Task: estimate the PET-OMat-S (machine-learned potential) result for V<sub>7</sub>Fe<sub>6</sub> (space group R-3m, rhombohedral).
Answer: bulk modulus B 167 GPa